- monoclinic HfO$_2$, interstitial iron, net charge: +2, number of unpaired electrons: 2: DFT (PBEsol) Fe-O bond length (4 nearest O atoms) 1.88 Å, Fe-Hf bond length (2 nearest Hf atoms) 2.50 Å